[PET-OMAD-S (machine-learned potential)] orthorhombic HfSn2SiO8 [Cmm2, No. 35] (remark: without LO-TO splitting): highest zone-center phonon = 795 cm⁻¹
[GGA-PBEsol] tetragonal Ta2WRu2 [I4mm, No. 107]: density of states within about 0.2 eV of the Fermi level = 1.365 states/eV per atom, Drude plasma energy (mean over directions) = 4.568 eV, Drude plasma energy (in the basal plane) = 4.698 eV, Drude plasma energy (along c) = 4.295 eV, resistivity times mean free path, ρλ (mean over directions) = 7.588 10⁻¹⁶ Ω m², resistivity times mean free path, ρλ (in the basal plane) = 7.096 10⁻¹⁶ Ω m²
[SG4] tetragonal BaCuAlSi2 [I-4m2, No. 119], +0.8% [001] uniaxial strain: density of states within about 0.2 eV of the Fermi level = 0.250 states/eV per atom, energy relative to the unstrained cell = 0.424 meV/atom, uniaxial stress, positive in tension = 0.797 GPa
[GGA-PBEsol] tetragonal MgAgCu [P4/nmm, No. 129] (remark: doubtful: it relaxed to a cell whose proportions differ from the given one's by over 8%; without LO-TO splitting): highest zone-center phonon = 271 cm⁻¹
[r²SCAN] chalcopyrite BeSiN2 [I-42d]: density = 3.248 g/cm³, mean distance to the nearest neighbour = 1.748 Å, lattice constant a = 4.050 Å, lattice constant c = 8.116 Å, mean distance from the Be site to its 4 nearest neighbours = 1.769 Å; vs expt.: BeSiN2 (wurtzite, P63mc): density = 3.24 g/cm³ (calculated from lattice parameters, X-ray)
[LDA] tetragonal TaHfW3 [I4mm, No. 107]: volume = 16.5 Å³ per atom
[optB88-vdW] orthorhombic ordered TiSi0.75Ge0.25 [Cmmm, No. 65]: density of states within about 0.2 eV of the Fermi level = 0.573 states/eV per atom
[HISS] hexagonal SrNiP [P-6m2, No. 187]: calculated band gap = 0.00 eV
[r²SCAN] tetragonal WRuIr2 [I4/mmm, No. 139]: volume = 14.4 Å³ per atom
[LDA] monoclinic PdNiTe4 [P2/m, No. 10]: lowest optical phonon at the zone centre (negative if imaginary) = 84.95 cm⁻¹
[MVS] tetragonal AgPbTeF [P4/nmm, No. 129], under an applied pressure of 3 GPa: calculated band gap = 1.38 eV
[revTPSS] monoclinic Mo3Al2Si4 [C2, No. 5]: density of states within about 0.2 eV of the Fermi level = 0.493 states/eV per atom
[MACE-MPA-0 (machine-learned potential)] hexagonal Mg6PtIn2 [P-62m, No. 189] (remark: without LO-TO splitting): highest zone-center phonon = 235 cm⁻¹
[r2SCAN+D3(BJ)] triclinic In2SnSi3O11 [P1, No. 1] (remark: without LO-TO splitting): highest zone-center phonon = 1116 cm⁻¹
[MACE-MPA-0 (machine-learned potential)] LiCa2BiO [P4/mmm] (remark: without LO-TO splitting): highest zone-center phonon = 277 cm⁻¹
[DD-r2SCANH] monoclinic ordered Mg0.5Hg0.5Se [P21/m, No. 11]: calculated smallest direct gap = 1.552 eV